DFT results

La₄Pd₃Rh [P-1, triclinic], +2% biaxial strain in the (001) plane, other dimensions held
functional: MACE-MPA-0 (machine-learned potential)
energy relative to the unstrained cell: 8.399 meV/atom
mean in-plane stress, positive in tension: 2.541 GPa

Zn₂MoO₄ [C2/c, monoclinic]
functional: PBEsol
remark: doubtful: the cell may not be fully relaxed
hole mass (harmonic mean over directions): 0.308 m_e

ordered Ba₀.₅Sr₀.₅Al₂S₄ [C222, orthorhombic]
functional: PET-MAD-S 1.6 (machine-learned potential)
volume: 24.8 Å³/atom

La₃LuCu₄Sn₂ [Amm2, orthorhombic]
functional: PET-OMat-S (machine-learned potential)
volume: 23.2 Å³/atom

ZnHF [Pmn21]
functional: LAK
hole mass (harmonic mean over directions): 0.616 m_e
median energy of the optical transitions: 7.451 eV

Nb₆NiAu [Pm-3, cubic]
functional: LDA
density of states within about 0.2 eV of the Fermi level: 1.328 states/eV per atom

PbPtO4 [P2/m], on the lattice of SnPtO4
functional: SevenNet-l3i5 (machine-learned potential)
bulk modulus: 185 GPa

Sc₃O [P6₃22, hexagonal]
functional: SCAN
remark: doubtful: it includes the strain energy of another functional's geometry
formation energy: -1.60 eV/atom